Calculated properties

NiZrSi2 (space group Pmn21, No. 31), (100)-oriented surface, 9.6 Å film by PBE (remark: doubtful: it includes the strain energy of another functional's geometry) => specific surface energy 1.29 J m-2
Sc2GaN3 (space group Cmc21), (100) surface, 10.7 Å film by r2SCAN => specific surface energy 1.66 J m-2